HfTaTe4 (space group C2/m, monoclinic)
functional: r²SCAN+rVV10
Im ε_inter at ħω = 3 eV: 5.9
Im ε_inter at ħω = 5 eV: 10

La6Sb3Se2S (space group C2/m, monoclinic)
functional: r²SCAN+rVV10
Im ε_inter at ħω = 3 eV: 7.8
Im ε_inter at ħω = 5 eV: 7.3